Within HSE, Zn$_{3}$PbSe$_{2}$Te$_{2}$ (Pm, no. 6) is found to have a calculated minimum direct energy gap of 2.276 eV.
Within SevenNet-l3i5 (machine-learned potential), Zn2Hg2Se3Te (P3m1) (on the lattice of Cd2Hg2Se3Te) is found to have a lowest Γ-point phonon frequency excluding acoustic modes (imaginary reported as negative) of 25.17 cm⁻¹.
Zr$_{2}$CO (R3m, no. 160) (in the Ti$_{2}$CO lattice) was studied in r²SCAN, where its D(E) averaged from about 0.2 eV below to about 0.2 eV above E$_{F}$ equals 0.139 states/eV per atom, its unscreened plasma energy averaged over polarisation directions equals 3.471 eV, its intraband plasma frequency ω$_{p}$ (E ∥ ab) equals 3.746 eV, its intraband plasma energy for polarisation parallel to the c axis equals 2.841 eV, its orientation-averaged ρλ product equals 23.70 10⁻¹⁶ Ω m² and its ρ$_{0λ}$ within the basal plane equals 20.65 10⁻¹⁶ Ω m².
SnPb3 (P-4m2) was studied in PBEsol+D3(BJ), where its D(E) averaged from about 0.4 eV below to about 0.4 eV above E$_{F}$ equals 0.265 states/eV per atom.
Within HSE, MoZrS$_{2}$Te$_{2}$ (P-6m2, no. 187) is found to have a calculated VBM–CBM gap of 0.0 eV.
Within GGA-PBEsol, GeSi6C (R3m) (+2.4% uniaxial strain along [1-100]) is found to have a D(E) averaged from about 0.2 eV below to about 0.2 eV above E$_{F}$ of 0.055 states/eV per atom, an E$_{strain}$ of 4.598 meV/atom and a stress along the uniaxial loading direction (positive for tension) of 3.437 GPa.
Zn$_{5}$MgS$_{4}$Te$_{2}$ (P3m1, no. 156) was studied in GGA-PBEsol, where its lowest Γ-point phonon frequency excluding acoustic modes (imaginary reported as negative) equals 20.92 cm⁻¹, its directionally averaged lattice thermal conductivity κ$_{L}$ at room temperature equals 4.412 W/m·K, its in-plane (⊥ c) lattice thermal conductivity at room temperature equals 5.433 W/m·K and its mean phonon thermal conductivity κ$_{ph}$ at room temperature, excluding phonon-isotope scattering equals 4.522 W/m·K.
Within DFT-LDA, WNb$_{3}$O$_{8}$ (Pm-3m, no. 221) (uniaxial strain ε = +0.8% along [111]) is found to have a D(E) averaged from about 0.4 eV below to about 0.4 eV above E$_{F}$ of 1.017 states/eV per atom, an E$_{strain}$ of 0.243 meV/atom and a stress along the uniaxial loading direction (positive for tension) of 1.141 GPa.
Within MACE-MPA-0 (machine-learned potential), In$_{5}$P$_{2}$AsBi$_{2}$ (R3m, no. 160) (in the In$_{5}$P$_{2}$AsSb$_{2}$ lattice) (remark: without LO-TO splitting) is found to have a highest phonon wavenumber at q = 0 (without LO–TO splitting) of 320 cm⁻¹.
Ir$_{10}$VTa (C2/m, no. 12) was studied in PBEsol+DMFT, where its largest persistent d-electron local moment in the paramagnet equals 0.093 μB, its largest instantaneous d-shell magnetic moment equals 1.795 μB and its quasi-particle mass in units of the bare band mass equals 1.018.
Al$_{8}$Ta$_{3}$Y (R3m, no. 160) was studied in HSE, where its enthalpy of formation equals -0.3 eV atom⁻¹.
Within GGA-PBEsol, In2Ga3As2Sb3 (R3m) is found to have an incompressibility of 52 GPa.